| Formula | Symmetry | System | Functional | Remark | Result |
|---|---|---|---|---|---|
| cubic CdTe | - | Pd atom occupying a Cd lattice site, spin-polarized, total moment 3 μB at charge state +1 and 2 μB at charge state 0 | HISS | such values missed their lab check | vertical emission energy for radiative electron capture at charge state +1 1.47 eV; Franck-Condon photoionization energy for hole release from charge +1 0.37 eV |
| (100) face of bare copper | - | ordered monolayer of the amine C6H7N (R-NH2 → RNH2*, R = phenyl), 3.94 molecules/nm², 2 per cell | rev-vdW-DF2 | this kind of calculation missed its lab check; such tilts were far too large; not every molecule is bonded to the surface | mean θ_tilt (tail axis to surface normal) 52 deg |
| amorphous indium gallium zinc oxide with an atomic ratio of In:Ga:Zn = 1:3:2 | - | O atom (bonded to 1 In, 1 Ga and 1 Zn; 1.84 Å from the defect) at interstitial H (charge -1; as a hydroxyl; nearest metals Zn at 2.3 Å, Zn at 2.4 Å, Ga at 2.6 Å, In at 2.6 Å and In at 3.0 Å) | r²SCAN | such values missed their lab check; a learned potential made the glass; metals trap two of the electrons, and in HSE06 such forms are almost never as stable as charge +1 | ¹⁷O quadrupole coupling C_Q (eQV_zz/h) 4.96 MHz; EFG asymmetry parameter η 0.25 |
| bare α-Al2O3(0001) | - | band of the symmetric N-C stretch of CH3 bonded to N (the lower in wavenumber of 2 such; one mode per cell) at the reacting site after the step SiMe2(NMe2)2 → SiMe2(NMe2)* + NMe2*, 1.4 nm² cell | r2SCAN+rVV10 | such values missed their lab check in r2SCAN+rVV10; other bonds also changed, which the equation doesn't show; the product may have lower forms | harmonic vibrational frequency 912 cm⁻¹; harmonic wavenumber after deuteration (H → D) 806 cm⁻¹ |
| reaction Ir(hfac)(CO)2* → Ir(CO)2* + hfac* on Ir(111) precovered with 5.6 NH per nm² | - | 1.61 nm² cell, hfac: hexafluoroacetylacetonate | harmonic transition-state theory on RPBE//rev-vdW-DF2 | the layer rearranges into a lower form than its reference; the layer has a lower arrangement that the search missed; the barrier may be too high, as the path starts above the reactants' lowest state; counts from the reactant's rearranged layer; the top may be too high, as its layer is in a higher form than the reactant's; the search may have missed a lower arrangement of the layer; may be too fast, as any rise to the separated fragments isn't counted | lg(k_fwd/s⁻¹) at 200 °C -13.7; lg(k_fwd/s⁻¹) at 300 °C -9.2; lg(k_fwd/s⁻¹) at 400 °C -6.0 |
| Ti₂N (titanium nitride) | P4₂/mnm | interstitial Br (Brᵢ) diffusion, parallel to [001], where diffusion is fastest, HBr and H₂ partial pressures of 1 bar each, dilute-solution approximation, ignoring compound formation | r2SCAN+rVV10 + harmonic transition-state theory on rescaled r2SCAN geometries and vibrations | not checked against measurements; the small cell strains the saddle, raising its energy; one saddle of the network is mostly a move of host atoms, with an assumed prefactor; rough, as the barrier is comparable to kT | log10 P (permeability in atoms/m/s, T = 100 °C) -41.8; log10 P (permeability in atoms/m/s, T = 400 °C) -15.9; log10 P (permeability in atoms/m/s, T = 800 °C) -3.8 |
| bond-breaking step MoCl₄* → MoCl₃* + chlorine adatom on molybdenum (321) with a preadsorbed CO density of 7.2 nm⁻² | - | A = 1.11 nm² | harmonic transition-state theory on RPBE//rev-vdW-DF2 | the layer rearranges into a higher form than its reference, and a lower one may exist; only an estimate, as no saddle converged; may be too fast, as any rise to the separated fragments isn't counted; further bonds break past the saddle | lg(k_fwd/s⁻¹) at 200 °C 11.0; lg(k_fwd/s⁻¹) at 300 °C 11.3; lg(k_fwd/s⁻¹) at 400 °C 11.5; log₁₀ of the reaction probability per gas-surface collision at 300 °C, without blocking by the layer 0.0 |
| glassy ZrF₄ | - | reaction Zr(C2H5)2* + F* + Zn(C2H5)2(g) → Zr(C2H5)3* + ZnF(C2H5)(g) at a top Zr atom (originally bonded to 6 F), cell area 1.39 nm² | rev-vdW-DF2//r2SCAN+rVV10 | not checked against measurements; one site of one small amorphous model | ΔE_uptake of the ligand 1.53 eV |
| MoO₂Cl₂ on the unpassivated, W-terminated (0001) surface of WC | - | molecularly adsorbed at 1.14 per nm² | rev-vdW-DF2 | the same calculation in r2SCAN+rVV10 missed its lab check; partly dissociated, with a bond stretched by over 18%; at best metastable, as a reacted form is lower in r2SCAN+rVV10 | E_ads (negative for stable adsorption) -4.11 eV |
| TeO₂ glass | - | reaction Te-O + H2O → Te-OH + H-O of one molecule with one Te-O bond, for cleavage of one 2.11 Å bond selected for a low transition-state energy, where the attacked Te has 4 O neighbors and the departing O has 2 Te neighbors, with an Te–O–Te angle of 125° | r2SCAN+rVV10 | this method missed its lab check on reaction energies; a learned potential made the glass; other bonds change too | net reaction energy E_rxn (reference: molecule in vacuum and empty glass matrix, negative values favorable) -0.02 eV |
| MgF₂ surface with (110) orientation | - | ligand transfer F* + GaCl3 → Cl* + GaFCl2, which hands Cl to a top Mg atom (originally bonded to 5 F), cell area 1.58 nm² | r2SCAN+rVV10 | - | zero-point vibrational energy correction to the adsorption energy before reaction 0.03 eV |
| HfS₂ in space group P-3m1 doped to 6.2×10²⁰ cm⁻³ with Br on the S sublattice (2.08% of sites) | - | non-SOC calculation, bulk layered phase, ordered array of charge-neutral dopants, undoped lattice constants from r2SCAN+rVV10 | HSE06 on r2SCAN+rVV10 geometries | this method missed its lab check | optical effective mass of electrons m*_opt 0.669 m₀; unscreened plasma energy ħω_p 1.13 eV |
| β-Si3N4(0001) with 6.0 Cl and 6.0 NH per nm² | - | etch step (*N)2(*NH)SiCl + HF(g) + H2O(g) → (*N)2SiClF + *NH2 + H2O(g) (HF breaking the Si-N back bond (to *NH), with H2O as the proton's relay), 1.50 nm² cell | HSE06-D3(BJ)//r2SCAN+rVV10 with a ωB97M-V cluster correction | r2SCAN+rVV10 missed its lab check on barriers; a lower path may exist; the path runs on past a lower adduct | activation energy from the adsorbed state 2.36 eV; TS energy relative to isolated reactants 1.71 eV; reverse barrier from an intermediate 1.33 eV |
| In-Zn-O in the amorphous phase (In:Zn at. ratio 1:5) | - | H atom (neighbours Zn at 1.65 Å (which has 3 O), Zn at 1.72 Å (3 O), Zn at 2.11 Å (4 O); nearest O at 2.50 and 2.65 Å) at interstitial H (charge -1; as H on metal; nearest metals Zn at 1.7 Å, Zn at 1.7 Å, Zn at 2.1 Å, Zn at 2.6 Å and In at 3.1 Å) | HSE06 on r2SCAN geometries | such values missed their lab check, which had only other elements; a learned potential made the glass; usually not the lowest form at this charge | quadrupolar coupling C_Q(²H) 0.068 MHz; EFG asymmetry parameter η 0.38 |
| bare AlN(10-10) | - | ordered monolayer of the alcohol C4H10O (R-OH → RO* + H*, R = butyl, H* on a surface anion), 4.32 molecules per nm², 2 per cell | rev-vdW-DF2 | not checked against measurements | monolayer formation energy per molecule from the uncoated substrate and the vapor (negative values favorable) -3.38 eV; areal reaction energy ΔE/A (uncoated surface and gas as reference, ΔE < 0 favorable) -14.6 eV/nm² |
| aqueous [Hf(C2O4)2(OH)2(H2O)]²⁻ | - | pentagonal bipyramidal, singlet, ligand bound by 4 carboxyl O; ligand, in any protonation state: oxalate | B3LYP-D4/C-PCM with 12 explicit outer waters | - | mean length of the Hf–O bonds to the ligand's carboxyl donors 2.200 Å; mean Hf–OH bond distance 2.068 Å; average Hf–O distance to the coordinated water molecules 2.277 Å; number of H-bonds donated to outer-shell waters 4; number of H-bonds accepted by the solute from the outer waters 8 |
| hydroxylated monoclinic HfO2(-111), with 2.3 terminal OH and 2.3 bridging OH per nm² | - | O atom (bonded to C, and to Hf of the surface; accepting an H bond from O) of intact adsorbed 2,2,6,6-tetramethyl-3,5-heptanedione (enol), coverage 0.57 per nm² | PBEsol ΔSCF on r2SCAN+rVV10 geometries | not checked against measurements; at best metastable, as a reacted form is lower | core-level O 1s binding-energy shift (relative to O bonded to C in gaseous Hthd) 0.31 eV |
| aqueous reaction of H₃PO₄ with Ti(OH)₃-NH₂ (a model cluster for the oxidised surface of titanium nitride) that breaks the Ti–N bond | - | with 3 extra explicit water molecules and 1 M etchant, route where the new group first attaches to the metal | LC-ωPBE-D3(BJ)/SMD//B3LYP-D4 | this method missed its lab check; the change with temperature is unreliable; the metal has fewer neighbors than in many solids, so may react far more easily than its film; the metal may hold too few waters; ωB97M-V's barriers on metals are below measured ones | log10(k_Eyring/s⁻¹) per bond at 80 °C with 1 mol/L etchant 6.0; log10(k_Eyring/s⁻¹) per bond at 160 °C with 1 mol/L etchant 7.4 |
| bare MgO(100) surface | - | one impact of a neutral 25 eV H atom, incident along the normal, aimed at a point 0.1 Å from the highest Mg atom, on a line that passes 0.10 Å from Mg at the top and 0.09 Å from O 2.1 Å below the top, slab at 0 K, depths below the host's highest atom, negative above it | r2SCAN molecular dynamics | the pseudopotentials make the closest collision's repulsion too high; one trajectory, not a mean | kinetic energy carried by the projectile 0.1 fs into the trajectory 25.04 eV; kinetic energy carried by the projectile 1 fs into the trajectory 25.10 eV; kinetic energy carried by the projectile 1.9 fs into the trajectory 25.12 eV; kinetic energy carried by the projectile 2.9 fs into the trajectory 24.11 eV; kinetic energy carried by the projectile 3.9 fs into the trajectory 13.18 eV; kinetic energy carried by the projectile 4.4 fs into the trajectory 0.89 eV |
| an O vacancy near the interface of SiO2 on the polar faces of 4H-SiC | - | 3.5 Å into the amorphous SiO2 from interface 1, the Si face, (0001), of 4H-SiC against SiO2, total charge 0, reaction: Si-Si + NH3 → Si-NH2 + H-Si | HSE06 | one path at one site in one model; the bonds that change differ from those named; more than one step, with one saddle converged; not checked against measurements | apparent activation energy relative to the separated neutral site and gas-phase NH₃ 3.36 eV |
| the reaction (CH3)2NNH2* → CH3N(CH2)NH2* + H* on Ru(0001) precovered with 1.3 PhEt per nm² | - | 1.59 nm² cell, PhEt: ethylbenzene | optB88-vdW//rev-vdW-DF2 | the same calculation in rev-vdW-DF2 missed its lab check on clean surfaces' barriers | Ea from the adsorbed reactant 0.82 eV |
| stibnite (Sb₂S₃) | - | W at an interstitial site | r2SCAN+rVV10 | the spin is unsure; a lower state may be missing | unpaired electron count at charge +6 0.0; unpaired electron count at charge +5 1; unpaired electron count at charge +3 3; unpaired electron count at charge +2 0.0; unpaired electron count at charge 0 0.0; unpaired electron count at charge -1 1 |
| TaBr5 adsorbed on Al-terminated Al3Ta(110) precovered with 3.6 CH3CH(CH2)CH3 per nm² | - | 1.4 nm² cell | RPBE//rev-vdW-DF2 | the same calculation in rev-vdW-DF2 missed its lab check on clean surfaces; it binds differently on the clean surface | change in adsorption energy relative to the clean surface (positive = weaker binding) 2.08 eV |
| TiN(111), with a full layer of O in the places of the next N, and H on one O in three | - | C atom (in a molecule with no bond to the surface; bonded to 3 H and O) of intact adsorbed MeOH, coverage 1.08 per nm² | r2SCAN ΔSCF on r2SCAN+rVV10 geometries | its lab check passed, but had no case like this; an idealized termination; the hole is probably overscreened in this small cell; a charge-transfer final state, so the main line may lie higher | binding energy of the C 1s photoemission line (zero at the Fermi level, calibrated using one measured line) 287.50 eV |